DFT results

Compound & Symmetry & Case & Method & Remark & Result \\
\hline
HfAl$_3$ & I4/mmm, #139 & randomly placed Al atoms on Hf sites, D0_22 phase, defects on 25% of Hf sites, or 6.2 per 100 total sites & GGA-PBEsol & - & electronic density of states at the Fermi energy, N(E$_F$) 0.36 states/(eV atom) \\
cobalt monosilicide & P2$_1$3, #198 & free-standing 0.55 nm diameter [110] nanowire, Co$_7$Si$_7$ per period, 14 atoms in total & PBEsol on rescaled r²SCAN geometries & partly reconstructed from the ideal cut & electronic density of states at the Fermi energy, N(E$_F$) 1.04 states/(eV atom) \\
titanium(III) nitride & Fm$\bar{3}$m, #225 & randomly placed C atoms on N sites, 12.0 defects per 100 lattice sites, i.e. 24% of the N sublattice & LDA on PBEsol geometries & - & electronic density of states at the Fermi energy, N(E$_F$) 0.37 states/(eV atom) \\
nickel monoaluminide & Pm$\bar{3}$m, #221 & randomly placed Ni atoms on Al sites, 11.8 defects per 100 lattice sites, i.e. 24% of the Al sublattice & r²SCAN on PBEsol geometries & a cell changed shape, which a film might not allow & electronic density of states at the Fermi energy, N(E$_F$) 0.60 states/(eV atom) \\
cobalt metal & P6$_3$/mmc, #194 & free-standing 0.2 nm thick (0001) film, 1 monolayer & GGA-PBEsol & - & electronic density of states at the Fermi energy, N(E$_F$) 1.85 states/(eV atom) \\
vanadium disilicide & P6$_2$22, #180 & free-standing 0.42 nm thick (0001) film, 2 monolayers & r²SCAN & magnetic here, unlike the bulk, perhaps spuriously & electronic density of states at the Fermi energy, N(E$_F$) 0.143 states/(eV atom) \\
Ni2Si & Pnma & free-standing 0.64 nm diameter [001] nanowire, 21 atoms per repeat, as Ni14Si7 & RPBE on rescaled r²SCAN geometries & - & electronic density of states at the Fermi energy, N(E$_F$) 0.551 states/(eV atom) \\
W & Im-3m & randomly placed interstitial O atoms, 12.0 per 100 lattice sites & LDA on PBEsol geometries & not fully relaxed & electronic density of states at the Fermi energy, N(E$_F$) 0.50 states/(eV atom) \\
tantalum disilicide & P6$_2$22, #180 & randomly placed Ta vacancies, 3.2 defects per 100 lattice sites, i.e. 10% of the Ta sublattice & LDA on PBEsol geometries & - & electronic density of states at the Fermi energy, N(E$_F$) 0.27 states/(eV atom) \\
nickel monosilicide & Pnma, #62 & randomly placed interstitial N atoms, 12.0 for every 100 atomic sites of the perfect crystal & GGA-PBEsol & a cell changed shape, which a film might not allow & electronic density of states at the Fermi energy, N(E$_F$) 0.34 states/(eV atom) \\
elemental ruthenium & P6$_3$/mmc, #194 & randomly placed interstitial O atoms, 12.0 for every 100 atomic sites of the perfect crystal & r²SCAN on PBEsol geometries & - & electronic density of states at the Fermi energy, N(E$_F$) 0.78 states/(eV atom) \\
metallic silver & Fm$\bar{3}$m, #225 & free-standing 0.95 nm thick (111) film, 4 monolayers & PBEsol + non-self-consistent spin-orbit coupling on rescaled r²SCAN geometries & - & electronic density of states at the Fermi energy, N(E$_F$) 0.299 states/(eV atom) \\
CoSi2 & Fm-3m & randomly placed Si atoms on Co sites, 5.8 per 100 lattice sites, or 17% of the Co sites & LDA on PBEsol geometries & - & electronic density of states at the Fermi energy, N(E$_F$) 0.29 states/(eV atom) \\
rhodium aluminide & Pm$\bar{3}$m, #221 & free-standing 0.98 nm diameter [110] nanowire, Al$_{12}$Rh$_{12}$ per period, 24 atoms in total & r²SCAN & - & electronic density of states at the Fermi energy, N(E$_F$) 0.354 states/(eV atom) \\
AlIr & Pm$\bar{3}$m, #221 & free-standing 1.06 nm thick (110) film, 5 monolayers & PBEsol on rescaled r²SCAN geometries & - & electronic density of states at the Fermi energy, N(E$_F$) 0.392 states/(eV atom) \\
amorphous W54Si36N10 & - & melt-quenched & LDA on PBEsol geometries & a learned potential made the glass & Fermi-level density of states 0.48 states/(eV atom) \\